Simulation summary

amorphous InGaZnO4, Zn atom (bonded to 4 O; to 5 O without the defect; 1.84 Å from the defect) at an O vacancy (charge 0; the missing O was bonded to 2 In and 2 Zn; nearest metals In at 1.4 Å, Zn at 1.8 Å, In at 2.4 Å, Zn at 2.8 Å and In at 3.8 Å)
functional: r2SCAN
remark: such values missed their lab check; a learned potential made the glass
QCC C_Q for Zn-67: 17.3 MHz
asymmetry parameter of the nuclear quadrupole interaction: 0.76